First-principles data

crystal, space group, case, theory, remark, result
Cd4HgO5, C2/m, "(100) surface, 19.3 Å film", DFT (LDA), doubtful, electron work function 5.2 eV
Ga5Al2As6Sb, "R3m, no. 160", "point defect V_{Ga}⁰ (site 5 of 5), 42 atoms per supercell, pure elements as reference", r²SCAN+D3(BJ), doubtful: it includes the strain energy of another functional's geometry, E_f 3.8 eV
Nb8Co, "I4/mmm, no. 139", -, DFT (r2SCAN), -, density of states within about 0.4 eV of the Fermi energy 0.945 states/eV per atom
ordered Ga0.875Al0.125P0.375As0.625, "Cm, no. 8", "point defect Bi_{As} (site 4 of 5), on 1 of 10 sublattice sites", DFT (PBEsol), -, substitutional energy 1.3 eV